Simulation summary

Task: estimate the r²SCAN result for Hf4ZrC4N [Imm2, orthorhombic].
Answer: mean C–neighbor distance (6 nearest neighbors) 2.312 Å

Task: estimate the PBE result for Ta2W2C3N [Fmm2, orthorhombic].
Answer: mean C–neighbor distance (6 nearest neighbors) 2.232 Å